First-principles data

AlBAs2 (#160), S_As center (next to 1 B), on 1 of 14 sublattice sites | DFT (LDA) | lattice constant a: 3.606 Å | lattice constant c: 18.52 Å | mean distance from the doped site to its nearest neighbour: 1.986 Å | change in volume per atom: -1.949 %
MoW2NbS8 (#187) | DFT (LDA) | density of states within about 0.4 eV of the Fermi level: 0.188 states/eV per atom
Zn17Lu2 (#166), Ga_Zn center (10-fold site), on 1 of 34 sublattice sites | DFT (r2SCAN) | density of states within about 0.4 eV of the Fermi level: 0.199 states/eV per atom
barium titanium trisulfide (#6), Ba_i^{×} center, calculated in a cell of 30 atoms | DFT-PBE | largest shift of a host atom: 1.448 Å